Computed values

[HSE] magnesium cadmium sulfide (MgCd₂S₃) (P3m1), substitutional aluminum impurity at the cadmium site (AlCd) (site 4 of 4), site fraction 1/12: calculated maximum gap around the Fermi energy = 2.238 eV, calculated E_LUMO − E_HOMO = 0.000 eV
[GGA-PBEsol] Sc-Fe-Al compound ScFeAl₂ (P4/mmm), (110) surface plane, 4.1 Å thick: total magnetic moment per atom = 0.47 μ_B/atom
[PET-OMat-S (machine-learned potential)] W-Ir-Al compound WIr₅Al₄ (P4/mmm): bulk modulus = 248 GPa
[HSE] calcium nickel silicide (CaNiSi₂) (P6₃/mmc): mean density of states in a window of roughly ±0.2 eV centred on EF = 0.238 states/eV per atom
[r²SCAN] SiCO₄ (P1): mean bond length at the C site for 4-fold coordination = 1.388 Å
[r²SCAN+SOC] La-Pt-Au compound La₄Pt₃Au (Pmm2), neutral gold interstitial (Auᵢ), 32-atom supercell, referenced to the pure elements (remark: doubtful: it includes the strain energy of another functional's geometry): formation energy = 0.88 eV
[HISS] scandium vanadium aluminum oxide (ScV₂AlO₆) (R3), neutral vacant vanadium site (Va_{V}) (site 2 of 2), supercell of 40 atoms: total magnetization of the cell = 11 μ_B, largest local magnetic moment (spin contribution) = 1.679 μ_B
[MACE-MPA-0 (machine-learned potential)] W-Au compound WAu₄ (I4/m): bulk modulus = 176 GPa